Q: What does PBE give for the (001) surface plane of CrB-type nickel monoboride (7.4 Å thick film)?
A: The D(E) averaged from about 0.2 eV below to about 0.2 eV above E_F is 0.332 states/eV per atom.

Task: estimate the optB88-vdW result for the (110) surface plane of Nb₂Cr₂CN (space group P4mm) (6.4 Å thick film).
Answer: D(E) averaged from about 0.2 eV below to about 0.2 eV above E_F 0.608 states/eV per atom

Q: What does PBE give for the (112̄0) surface plane of HfWC (space group P3m1) (6.2 Å thick film)?
A: The D(E) averaged from about 0.2 eV below to about 0.2 eV above E_F is 0.650 states/eV per atom.

Task: estimate the PBE+D3(BJ) result for ZnGe₂SiTe₂ (space group R3m).
Answer: D(E) averaged from about 0.2 eV below to about 0.2 eV above E_F 0.238 states/eV per atom

Task: estimate the revPBE result for the (010) surface plane of platinum digermanide (PtGe₂) (space group Pnnm) (12.4 Å thick film).
Answer: D(E) averaged from about 0.2 eV below to about 0.2 eV above E_F 0.425 states/eV per atom

Q: What does RPBE give for the (101̄0) surface plane of tantalum(III) nitride (TaN) (space group P6̄2m) (16.5 Å thick film)?
A: The D(E) averaged from about 0.2 eV below to about 0.2 eV above E_F is 0.244 states/eV per atom.

Q: What does PBE+D3 give for a slab model of the (111) surface of LiAl₃ (approximately 12 Å thick) (remark: doubtful)?
A: The D(E) averaged from about 0.2 eV below to about 0.2 eV above E_F is 0.395 states/eV per atom.

Task: estimate the LDA result for Ti₂CN (space group P4/mmm).
Answer: D(E) averaged from about 0.2 eV below to about 0.2 eV above E_F 0.310 states/eV per atom and avg. Fermi velocity v_F 6.043 10⁵ m/s

Task: estimate the r2SCAN result for β-molybdenum diboride.
Answer: D(E) averaged from about 0.2 eV below to about 0.2 eV above E_F 0.302 states/eV per atom

Q: What does LDA give for the (101̄0) surface plane of TiCoSi (space group P6̄2m) (20.9 Å thick film)?
A: The D(E) averaged from about 0.2 eV below to about 0.2 eV above E_F is 0.886 states/eV per atom.

Q: What does revPBE give for the (0001) surface of AuAg3 (space group P63/mmc) (11.8 Å film) (remark: doubtful)?
A: The D(E) averaged from about 0.2 eV below to about 0.2 eV above E_F is 0.369 states/eV per atom.

Q: What does PBE give for the (111) surface plane of fluorite-type PtSn₂ (space group Fm3̄m) (7.4 Å thick film)?
A: The D(E) averaged from about 0.2 eV below to about 0.2 eV above E_F is 0.506 states/eV per atom.

Q: What does WC give for the (110) surface plane of B2 TiFe (4.1 Å thick film)?
A: The D(E) averaged from about 0.2 eV below to about 0.2 eV above E_F is 1.470 states/eV per atom.

Task: estimate the r2SCAN result for the (100) surface of PdAg3 (space group I4/mmm) (10.3 Å film).
Answer: D(E) averaged from about 0.2 eV below to about 0.2 eV above E_F 0.263 states/eV per atom

Task: estimate the r2SCAN+rVV10 result for a 2D slab of Hf₄SeS₃Te₄ (space group P3m1) (1-layer).
Answer: D(E) averaged from about 0.2 eV below to about 0.2 eV above E_F 0.130 states/eV per atom

Q: What does PBEsol give for the (0001) surface plane of nickel disilicide (NiSi₂) (space group P3̄m1) (5.3 Å thick film) (remark: doubtful)?
A: The D(E) averaged from about 0.2 eV below to about 0.2 eV above E_F is 0.886 states/eV per atom.

Q: What does r2SCAN give for a 2D slab of NbMoS₄ (space group Cm) (1-layer)?
A: The D(E) averaged from about 0.2 eV below to about 0.2 eV above E_F is 0.449 states/eV per atom.

Task: estimate the PBE result for the (100) surface plane of iron dichloride (FeCl₂) (space group P4₂/mnm) (5.9 Å thick film) (remark: not the ground state; doubtful).
Answer: D(E) averaged from about 0.2 eV below to about 0.2 eV above E_F 0.891 states/eV per atom

Task: estimate the PBE result for a slab model of the (100) surface of vanadium(IV) oxide (VO₂) (approximately 9 Å thick).
Answer: D(E) averaged from about 0.2 eV below to about 0.2 eV above E_F 0.405 states/eV per atom, spin polarization near E_F 98.59 % and maximum local spin moment 1.347 μ_B

Q: What does PBE+D3 give for the (100) surface plane of CuBiOTe (space group P4/nmm) (4.0 Å thick film)?
A: The D(E) averaged from about 0.2 eV below to about 0.2 eV above E_F is 0.141 states/eV per atom.

Q: What does PBE+D3(BJ) give for the (0001) surface plane of Li₃Al₂ (space group R3̄m) (9.4 Å thick film)?
A: The D(E) averaged from about 0.2 eV below to about 0.2 eV above E_F is 0.447 states/eV per atom.

Q: What does PBE give for the (0001) surface plane of D019 WCo₃ (space group P6₃/mmc) (6.1 Å thick film)?
A: The D(E) averaged from about 0.2 eV below to about 0.2 eV above E_F is 0.985 states/eV per atom, the spin polarization near E_F is -53.97 % and the maximum local spin moment is 0.742 μ_B.

Q: What does PBE give for a slab model of the (110) surface of WGeSi (approximately 9 Å thick)?
A: The D(E) averaged from about 0.2 eV below to about 0.2 eV above E_F is 0.617 states/eV per atom.

Q: What does r2SCAN give for the (100) surface plane of Ni₃IrGe₂Si₂ (space group I4mm) (4.6 Å thick film) (remark: doubtful)?
A: The D(E) averaged from about 0.2 eV below to about 0.2 eV above E_F is 0.401 states/eV per atom.

Task: estimate the PBE result for TiNbSi₄ (space group Amm2).
Answer: D(E) averaged from about 0.2 eV below to about 0.2 eV above E_F 0.410 states/eV per atom

Q: What does PBE give for the (001) surface plane of C49 titanium disilicide (8.9 Å thick film) (remark: doubtful)?
A: The D(E) averaged from about 0.2 eV below to about 0.2 eV above E_F is 0.353 states/eV per atom.

Task: estimate the PW91 result for the (111) surface plane of L12 Ni₃Fe (6.0 Å thick film).
Answer: D(E) averaged from about 0.2 eV below to about 0.2 eV above E_F 0.961 states/eV per atom and maximum local spin moment 2.912 μ_B

Q: What does PBE give for the (110) surface plane of PdNiGaAl (space group P4mm) (8.3 Å thick film)?
A: The D(E) averaged from about 0.2 eV below to about 0.2 eV above E_F is 0.462 states/eV per atom.

Q: What does LDA give for the (100) surface plane of D022 titanium trialuminide (space group I4/mmm) (7.6 Å thick film)?
A: The D(E) averaged from about 0.2 eV below to about 0.2 eV above E_F is 0.746 states/eV per atom.

Task: estimate the PBEsol result for a slab model of the (001) surface of elemental lead (Pb) (approximately 7 Å thick).
Answer: D(E) averaged from about 0.2 eV below to about 0.2 eV above E_F 0.808 states/eV per atom

Task: estimate the vdW-DF-cx result for a 2D slab of ZrSnSe₄ (space group P2/m) (1-layer).
Answer: D(E) averaged from about 0.2 eV below to about 0.2 eV above E_F 0.220 states/eV per atom

Q: What does LDA give for orthorhombic nickel monosilicide (space group Pnma)?
A: The D(E) averaged from about 0.2 eV below to about 0.2 eV above E_F is 0.258 states/eV per atom.